Cs2SiP2 [No. 72], (010)-oriented surface / r2SCAN meta-GGA / ionization potential 1.91 eV
CsAg3Se2 [No. 12], (001)-oriented surface / r2SCAN meta-GGA / ionization potential 2.42 eV
SrAl4O7 [No. 15], (100)-oriented surface / r2SCAN meta-GGA / ionization potential 5.47 eV
Mg2RuO4 [No. 91], (001)-oriented surface / r2SCAN meta-GGA / ionization potential 4.06 eV
Sr3CaS4 [Cmmm], (201) surface / r2SCAN meta-GGA / ionization potential 4.80 eV
BaCaMgAs2 [Cmc21], (130) surface / r2SCAN+rVV10 / ionization potential 3.13 eV
ordered CdTe0.2Se0.8 [No. 82], (120)-oriented surface / r2SCAN meta-GGA / ionization potential 5.84 eV
BaMnF4 [No. 36], (010)-oriented surface / r2SCAN+U / ionization potential 5.53 eV
Lu2Mo4O15 [No. 14], (100)-oriented surface / r2SCAN meta-GGA / ionization potential 8.50 eV
Tl4SeI2 [No. 55], (110)-oriented surface / r2SCAN+rVV10 / ionization potential 5.14 eV
CaAl2Si2-type BaMg2As2, (10-11)-oriented surface / r2SCAN meta-GGA / ionization potential 3.81 eV
spinel MnRh2O4, (100)-oriented surface / r2SCAN+U / ionization potential 4.30 eV